Task: estimate the r²SCAN+rVV10 result for an unsupported (101) thin film of polar orthorhombic HfO2 (space group Pmn21) with a thickness of 6 metal-atom layers (indices referred to a 3.4 × 5.1 × 3.8 Å cell, 1 F⁻ adsorbed on the positive surface and as many F substituting for O on the negative surface per 26 Å² cell) (remark: not checked against measurements; it may have no barrier to the lower form; only metastable).
Answer: avg. F bond length (F CN = 2, positive polar face) 2.22 angstrom, average Bader charge of F_2c on the P+ surface -0.78 e, avg. O bond length (O CN = 2, positive polar face) 1.97 angstrom, average Bader charge of O_2c on the P+ surface -1.26 e, avg. O bond length (O CN = 4, positive polar face) 2.20 angstrom and average Bader charge of O_4c on the P+ surface -1.36 e

Q: What does r2SCAN meta-GGA give for amorphous Ru37Ta37N26 with one Ru atom replaced by Ti (site-averaged) (remark: a learned potential made the glass)?
A: The Bader charge on the Ti atom is 1.39 e, the VB(Ti) is 9.7 Å3, the Ti magmom is 0.0 μB and the dNN of Ti is 2.21 angstrom.

Q: What does B2GP-PLYP-D3(BJ)//ωB97X-D3(BJ) give for the gas-phase EI fragmentation Ta(O)H + e⁻ → [TaO]⁺ + H + 2e⁻ (remark: not checked against measurements; a ground state's spin is unsure)?
A: The thermodynamic threshold (T = 0 K) is 10.28 eV.

Q: What does LAK on r²SCAN geometries give for an O atom (bonded to 2 In, 1 Ga and 1 Zn; 2.97 Å from the defect) at an O vacancy holding two H (charge 0; as one H on metal and a hydroxyl; the missing O was bonded to 3 In; nearest metals In at 2.0 Å, In at 2.1 Å, In at 2.3 Å, Zn at 3.0 Å and Zn at 3.2 Å) in amorphous InGaZnO4 (remark: such values missed their lab check; a learned potential made the glass; it may ionize in a larger cell; includes a lasting rearrangement of the glass)?
A: The ¹⁷O C_Q is -1.66 MHz.

Task: estimate the harmonic free energies on rev-vdW-DF2 result for an adlayer of CO on Ni/Si-terminated NiSi(010) (axes b < a < c) (1.16 nm² cell) (remark: not checked against measurements; rough, and ignores reactions).
Answer: steady coverage at thermodynamic equilibrium under 10 Pa CO at 200 °C 6.9 per nm², steady coverage at thermodynamic equilibrium under 10 Pa CO at 300 °C 0.0 per nm² and steady coverage at thermodynamic equilibrium under 10 Pa CO at 400 °C 0.0 per nm²

Q: What does RPBE//rev-vdW-DF2 give for SiH3SiH2* dissociation into SiH3* and SiH2* on Ru(0001) (remark: an adsorbate has partly split)?
A: The reaction barrier measured from the adsorbed reactant is 0.32 eV.

Q: What does DD-r²SCAN give for Ir_Al in sapphire (aluminum oxide) (N↑ − N↓ equivalent to 1 μB at q = -3 and 0 μB at q = -4) (remark: one charge is never the lowest (negative U); an unsure charge correction; such values missed their lab check)?
A: The energy released on relaxing charge state -3 from the equilibrium geometry of charge state -4 to its own is 2.08 eV and the energy released on relaxing charge state -4 from the equilibrium geometry of charge state -3 to its own is 1.92 eV.

Q: What does rev-vdW-DF2 on r²SCAN+rVV10 geometries give for one Xe atom in organosilicate glass (SiCOH) with one methyl group to three Si (modelled as Si30C10O55H30) (at one cell's lowest site, centred 2.61 Å from the nearest atom of the undisturbed glass, closest contact Xe to H 2.98 Å) (remark: not checked against measurements; the glass is a bond-switching model)?
A: The solution energy (relative to the free gas, negative if bound) is -0.22 eV.